[HSE06+D3(BJ)] Bi2In2Se5 (P-3m1), point defect Ga_{In}, 1/14 substitution (remark: doubtful: it includes the strain energy of another functional's geometry): ΔE_sub = -0.11 eV
[r2SCAN+D4] SiS2 (P2_1/c), point defect Bi_{Si}, 1/12 substitution (remark: doubtful: it includes the strain energy of another functional's geometry): ΔE_sub = 2.83 eV
[MACE-MPA-0 (machine-learned potential)] La5Pt2Sn (Fmmm), K substituting for La (3-fold site), 1 in 20: ΔE_sub = 1.28 eV
[AM05] HgCuSeBr (Pmma), point defect Al_{Hg} (site 2 of 2), 1/8 substitution (remark: doubtful: it includes the strain energy of another functional's geometry): ΔE_sub = 0.22 eV
[HSE06] Sn2ZnMgAs4 (I-4), point defect In_{Mg}, 1/5 substitution (remark: doubtful): ΔE_sub = 1.08 eV
[r2SCAN] SnZnCu2S4 (I-42m), point defect Ag_{Cu}, 1/10 substitution: ΔE_sub = 0.47 eV
[PBEsol] Ba2NH (R3m), O substituting for N, 1 in 7: ΔE_sub = -3.47 eV
[PBEsol] GaPt2Ti3 (P4/mmm), point defect Hg_{Ga}, 1/4 substitution: ΔE_sub = 0.97 eV
[PBEsol] MoP2 (Cmc2_1), point defect Cr_{Mo}, 1/12 substitution: ΔE_sub = 0.55 eV
[LDA] Hf2TaS4Te2 (P3m1), Sb substituting for Te (next to 3 Ta), 1 in 8 (remark: doubtful: it includes the strain energy of another functional's geometry): ΔE_sub = 0.76 eV
[PBEsol] B20 RuGe (P213), Ir substituting for Ru, 1 in 16: ΔE_sub = 0.27 eV
[PBEsol] Ba2VN3 (Cmce), As substituting for N (site 2 of 3), 1 in 12: ΔE_sub = 1.17 eV
[HSE06] V2Mg3O8 (Cmce), point defect Se_{Mg} (site 2 of 2), 1/6 substitution: ΔE_sub = 7.87 eV
[HSE06] AlZnSiN3 (P1), point defect B_{Al}, 1/6 substitution (remark: doubtful: it includes the strain energy of another functional's geometry): ΔE_sub = 2.12 eV
[mBEEF] Ga2AuLa (R-3m), point defect Ge_{Ga}, 1/16 substitution (remark: doubtful: it includes the strain energy of another functional's geometry): ΔE_sub = 0.02 eV
[r2SCAN] SnAu4Sr (F-43m), point defect K_{Sr}, 1/4 substitution (remark: doubtful): ΔE_sub = 1.82 eV
[r2SCAN] LiNbO2 (P63/mmc), Al substituting for Nb, 1 in 8: ΔE_sub = 2.36 eV
[MACE-MPA-0 (machine-learned potential)] W3MoGeSi7 (Imm2), Zr substituting for W (next to 1 Ge and 9 Si), 1 in 9: ΔE_sub = 0.14 eV
[r2SCAN] Sn3TaS4Se4 (P2/m), point defect I_{Se} (next to 3 Sn), 1/8 substitution (remark: doubtful: it includes the strain energy of another functional's geometry): ΔE_sub = 0.30 eV
[HSE06] PdAsS (P2_13), point defect Te_{S}, 1/8 substitution: ΔE_sub = 0.51 eV
[r2SCAN] Al9Cu4Ni2 (P-3m1), point defect Ag_{Ni}, 1/6 substitution: ΔE_sub = 2.21 eV
[r2SCAN+rVV10] Al4Co2TaTi (P4mm), point defect Zr_{Ta}, 1/4 substitution: ΔE_sub = -0.32 eV
[PBEsol] IrCaSr2 (Pnma), point defect Fe_{Ir}, 1/8 substitution (remark: doubtful: the cell isn't fully relaxed): ΔE_sub = 2.45 eV
[r2SCAN+D3(BJ)-ATM] HgCdS2 (P3m1), point defect I_{S} (next to 4 Cd), 1/16 substitution: ΔE_sub = 1.03 eV